a Si vacancy with added 3 H near the interface of pseudomorphic Si0.75Ge0.25 on Si(001), 3.4 Å into the Si0.75Ge0.25 from interface 1 by r2SCAN (remark: one site in one model; the same calculation in HSE06 missed its lab check) -> ε(0/-1) − E_VBM, Si0.75Ge0.25 0.47 eV